Calculated properties

Crystal  System  Theory  Remark  Core-level Hf 4f7/2 binding energy (from the vacuum level, calibrated to one measured line) [eV]
bare non-crystalline HfO2  surface Hf atom (bonded to 5 O; 0.8 Å below the surface's top heavy atom)  HSE06 ΔSCF on r2SCAN+rVV10 geometries  its lab check passed, but had no case like this; one small patch, and a learned potential made the glass; its calibration, in a metal, may not carry over; less sure for a transition metal in a compound  21.28